When the N_O–Cu_i complex in monoclinic HfO2 (charge +1, spin 1/2, on the O site with 3 Hf at a mean 2.08 Å, about C1 symmetry, nucleus: Hf with 6 O at 2.03 to 2.31 Å and 1 N at 2.09 Å, 3.19 Å from the atom with the most spin) is calculated with PBEsol on HSE06 geometries, the integrated spin magnetization in the atom's Voronoi volume is 0.008 electrons.